Formula  Space group  Method  Result
Sr3La3YTe8  No. 166  r2SCAN+rVV10  elastic constant (C11) 71.8 GPa; elastic constant (C12) 21.4 GPa; elastic constant (C13) 30.6 GPa; elastic constant (C33) 57.2 GPa; elastic constant (C44) 33.6 GPa; elastic constant (C14) -14.7 GPa
Hf3Fe  No. 71  DFT-r2SCAN  field gradient Vzz (Fe) 1.79 ×10²¹ V/m²; field gradient's asymmetry (Fe) 0.79